Calculated properties

A15 SnMo₃ by GGA-PBEsol → calculated E_gap 0.00 eV
thortveitite-type Ca₂As₂O₇ (space group C2/m, monoclinic) by HSE06 → calculated E_gap 5.70 eV